Calculated properties

r2SCAN gives NiPd2Ge4 (R-3m) a dNN(Ni–Ge) of 2.45 Å and a dNN(Pd–Ge) of 2.51 Å.

r2SCAN gives YMg6Ag6 (Immm) a closest Ag–Ag contact distance of 2.78 Å, a dNN(Mg–Ag) of 2.80 Å and a dNN(Y–Mg) of 3.24 Å.

r2SCAN gives Sr2CaPd4As3 (P-4m2) a dNN(Pd–As) of 2.46 Å, a dNN(Ca–Pd) of 2.80 Å and a dNN(Sr–As) of 3.26 Å.

r2SCAN predicts that LaPdZn (P-62m) has a dNN(Pd–Zn) of 2.67 Å and a dNN(La–Pd) of 3.03 Å.

r2SCAN+rVV10 gives Na2GeAs2 (Ibam) a dNN(Ge–As) of 2.45 Å and a dNN(Na–As) of 2.92 Å.

r2SCAN predicts that ScPtGe (Pnma) has a dNN(Pt–Ge) of 2.48 Å and a dNN(Sc–Pt) of 2.89 Å.

r2SCAN gives NH4KI2 (I41/amd) a dNN(N–H) of 1.02 Å, a dNN(H–I) of 2.80 Å and a dNN(K–I) of 3.58 Å.

r2SCAN predicts that Ni4Au (I4/m) has a closest Ni–Ni contact distance of 2.43 Å and a dNN(Ni–Au) of 2.59 Å.

r2SCAN gives Tm3Ni6Ga2 (Im-3m) a dNN(Ni–Ga) of 2.43 Å and a dNN(Tm–Ni) of 2.71 Å.

r2SCAN+U gives MgNiGeO4 (Imma) a dNN(Ge–O) of 1.85 Å, a dNN(Mg–O) of 1.95 Å and a dNN(Ni–O) of 2.04 Å.

r2SCAN predicts that Sc4GaPSe2 (P2/m) has a dNN(Sc–P) of 2.64 Å, a dNN(Sc–Ga) of 2.67 Å and a dNN(Sc–Se) of 2.74 Å.

r2SCAN gives ZrNi6In (P4/mmm) a dNN(Ni–In) of 2.61 Å, a closest Ni–Ni contact distance of 2.61 Å and a dNN(Zr–Ni) of 2.62 Å.